DFT results

With DFT (r2SCAN), we obtain for AgMgAlF₆ (P4/nmm, No. 129) a net spin moment of 0.00 μ_B/atom.
Calculations on Ag(AsF₆)F (Imma, No. 74) with DFT (r2SCAN) yield a net spin moment of 0.00 μ_B/atom.
Calculations on RbV₂O₅ (Cc, No. 9) with DFT (r2SCAN) yield a net spin moment of 0.00 μ_B/atom.
Calculations on ordered TlGe₀.₅Si₀.₅Te₂ (I-42m, No. 121) with r2SCAN+rVV10 yield a net spin moment of 0.00 μ_B/atom.
With r2SCAN+U, we obtain for KMn2O4 (Pm) (remark: the magnetic order is undecided) a net spin moment of 1.00 μ_B/atom.
With r2SCAN+rVV10, we obtain for LiC₃I (P3, No. 143) a net spin moment of 0.00 μ_B/atom.
With r2SCAN+rVV10, we obtain for NaHfON (R-3m, No. 166) a net spin moment of 0.00 μ_B/atom.
Calculations on CrVO4-type AlPO₄ with r2SCAN+rVV10 yield a net spin moment of 0.00 μ_B/atom.
Calculations on NaCaAgC₄ (R3m, No. 160) with DFT (r2SCAN) yield a net spin moment of 0.00 μ_B/atom.
With hybrid DFT (HSE06), we obtain for Al₂O₃ (Pna2₁, No. 33) a net spin moment of 0.00 μ_B/atom.
Calculations on La2Bi (I4/mmm) with r2SCAN+rVV10 yield a net spin moment of 0.31 μ_B/atom.
Calculations on Li₂Pd₂Sn (R3m, No. 160) with DFT (r2SCAN) yield a net spin moment of 0.00 μ_B/atom.